With r2SCAN+rVV10, we obtain for an O atom (bonded to C and Ti; one of 4 alike) of intact adsorbed Ti(OMe)4 on Si(100)-2×1 surface saturated with H–Si–Si–OH dimers, all oriented the same way within a row (coverage = 0.85/nm2) (remark: the surface is metastable, as it has a lower form; at best metastable, as a reacted form is lower) an oxygen–carbon bond length of 1.41 Å, an oxygen–titanium bond length of 1.83 Å and a height above the topmost non-hydrogen atom of the adsorbate-free surface of 1.2 Å.
Calculations on the gas-phase oxidative addition Ru(CH3)Cp(CO) + CH4 → RuH(CH3)2Cp(CO) with transition-state theory with Eckart tunneling on ωB97M-V//ωB97X-D3(BJ) (remark: this method missed its lab check on rates; one step's saddle wasn't found in DFT; may be far slower at low pressure) yield a log₁₀ reaction probability per collision (100 °C, high-pressure limit) of -7.0, a log₁₀ reaction probability per collision (200 °C, high-pressure limit) of -6.6, a log₁₀ reaction probability per collision (300 °C, high-pressure limit) of -6.2 and a log₁₀ reaction probability per collision (400 °C, high-pressure limit) of -6.0.
Calculations on the reaction La-O + H2 → La-H + H-O of one molecule with one La-O bond in amorphous LaAlO3 network (at one 2.22 Å bond picked for a low product, with the attacked La bonded to 6 O, and the leaving O to 3 La at angles of 118° and 127° to the bond, at the transition state) with r2SCAN+rVV10 (remark: a learned potential made the glass; the attacked bond doesn't fully break) yield a QTAIM charge of the attacked La center of 2.17 e, a Bader charge q(O) of the leaving atom of -1.27 e, a net atomic charge of the molecule's attacking H from Bader analysis of -0.42 e and a Bader charge on the transferred H atom of 0.30 e.
Calculations on silicon substituting for aluminum near the interface of amorphous Al2O3 on amorphous SiO2 (4.9 Å deep in the a-Al2O3 layer measured from interface 2, bonded to 5 O) with HSE (remark: one site in one model; a metastable level; the glass itself may hold the carrier; includes a wider rearrangement of the stack; this method missed its lab check; includes rebonding) yield a charge transition level above the a-Al2O3 VBM for +2 → +1, at the fixed geometry of the initial charge state of 2.40 eV, a relaxation energy after the vertical transition from charge +2 to +1 of 2.33 eV and a ΔQ (+2/+1) of 19.1 amu^½ Å.
Calculations on substitutional yttrium on the hafnium site neighboring substitutional scandium on the hafnium site in monoclinic hafnia in P2_1/c, No. 14 (charge -1, spin 1/2, about C1 symmetry, nucleus: O with 2 Hf at 2.02 to 2.04 Å and 1 Y at 2.29 Å, 2.7 Å from the atom with the most spin) with HSE (remark: this charge is never the stable one) yield a ¹⁷O A_iso of -9.05 MHz, a ¹⁷O dipolar hyperfine coupling T (A∥ = a_iso + 2T) of -10.0 MHz, a quadrupolar coupling constant χ of oxygen-17 of 1.78 MHz, an electric field gradient asymmetry parameter of 0.40, a site spin magnetisation (Voronoi-cell integration) of 0.058 electrons and an integrated s spin density inside the atomic PAW sphere of 0.002 electrons.
Calculations on Cr in hcp Ru at the symmetric tilt grain boundary with boundary plane (11-21) and rotation axis [1-100] (0.84 nm² per solute atom) with r²SCAN (remark: this method missed its lab check) yield a minimum segregation energy over all sites, relative to a substitutional site in bulk Ru (negative if bound) of -0.24 eV.
Calculations on the entrance-channel complex of the gas-phase W(NH2)Br4 + NH3 → W(NH2)2Br3 + HBr protolysis (calculated as a doublet) with ωB97X-D3(BJ) yield a relative entropy at 298 K and 1 bar (vs. separated reactants) of -146.9 J/(mol K), a Σq_Hirshfeld (atoms of reactant 1) of -0.24 e and a net spin population on the first reactant fragment of 0.98.
Calculations on the second transition state in the aqueous cleavage of the Si-O bond of Si(OH)F2-OSi(OH)3 (a cluster model of SiO2) by water (helped by NH3) (3 further explicit waters, etchant at 1 mol/L, associative path; at this point: Si-O breaks) with ωB97M-V/SMD//B3LYP-D4 yield a Wiberg bond index of the Si–O bond to the leaving group of 0.13, a q_IAO(central Si) of 2.01 e and a leaving O atom charge (IAO) of -1.05 e.
With PBEsol on HSE06 geometries, we obtain for Ca on Zr's site next to Ta on Zr's site in monoclinic ZrO2 in P21/c (charge -2, spin 1/2, about C1 symmetry, nucleus: O with 1 Zr at 1.98 Å, 1 Ta at 2.00 Å and 1 Ca at 2.35 Å, 2.0 Å from the atom with the most spin) (remark: the sign means little, as η is near 1) a quadrupolar coupling constant χ of oxygen-17 of -1.42 MHz.
With r2SCAN+rVV10, we obtain for the band of the O-H stretch of hydrogen-bonded OH bonded to Si (one mode per cell) at the reacting site after the step O-HfCl(OH)2* + H2O → O-Hf(OH)3* + HCl (earlier: HfCl4 binds at O-H and loses Cl as HCl, then H2O replaces the grafted group's Cl with OH, releasing HCl (twice)) on Q³ α-cristobalite SiO2(101) surface (4.9 SiOH nm⁻²) (supercell cross-section 1.6 nm²) (remark: such values missed their lab check in r2SCAN+rVV10; the product may have lower forms; rough for a hydrogen-bonded group) an anharmonic frequency (Morse estimate) of 3067 cm^-1.
With HSE, we obtain for La on Zr's site in ZrSiO4 in I41/amd (charge +1, spin 1, about C1 symmetry, nucleus: O with 1 Si at 1.65 Å and 1 Zr at 2.11 Å, with the most spin) (remark: the defect's images may have set the spin's place) a ¹⁷O A_iso of -29.0 MHz, a ¹⁷O dipolar hyperfine coupling T (A∥ = a_iso + 2T) of -45.1 MHz, a quadrupolar coupling constant χ of oxygen-17 of -9.14 MHz, an electric field gradient asymmetry parameter of 0.79, a site spin magnetisation (Voronoi-cell integration) of 0.553 electrons and an integrated s spin density inside the atomic PAW sphere of 0.011 electrons.
With HSE06 on r2SCAN+rVV10 geometries, we obtain for vacancy-compensated Y-doped Hf0.25Zr0.75O2 (monoclinic, P21/c) with 12.5% Y on cation sites and 3.12% vacancies on O sites (σ = 0, single SQS configuration, Zr21Hf7Y4O62) (remark: not checked against measurements) a calculated band gap (counting any defect levels) of 5.1 eV.